Calculated properties

We ran rev-vdW-DF2 on an ordered monolayer of the phosphonic acid C6H7O3P (R-PO(OH)2 → RPO3* + H2, R = phenyl) on bare Rh(111) (3.22 molecules per nm², 1 per cell) (remark: this kind of calculation missed its lab check; such tilts were far too large) and found that its tail-group tilt (from surface normal) is 2 degrees.
When an ordered monolayer of the carboxylic acid C8H8O2 (R-COOH → RCOO* + H*, R = benzyl, H* on a surface anion) on adsorbate-free GaN(10-10) (grafting density 3.04 molecules/nm², 1 per simulation cell) is calculated with rev-vdW-DF2 (remark: this kind of calculation missed its lab check; such tilts were far too large), the tail-group tilt (from surface normal) is 72 degrees.
When an ordered monolayer of the sulfonic acid C10H5F17O3S (R-SO3H → RSO3* + H*, R = 1H,1H,2H,2H-perfluorodecyl, H* on a surface anion) on unpassivated (10-10) face of wurtzite ZnO (grafting density 1.99 molecules/nm², 1 per simulation cell) is calculated with rev-vdW-DF2 (remark: this kind of calculation missed its lab check; such tilts were far too large), the tail-group tilt (from surface normal) is 58 degrees.
When an ordered monolayer of the phosphonic acid C6H7O3P (R-PO(OH)2 → RPO3H* + ½ H2, R = phenyl) on bare θ-TaN(0001), ending in Ta (3.36 molecules per nm², 1 per cell) is calculated with rev-vdW-DF2 (remark: this kind of calculation missed its lab check; such tilts were far too large; a packing that reacted further is lower, so the layer may not last), the tail-group tilt (from surface normal) is 1 degrees.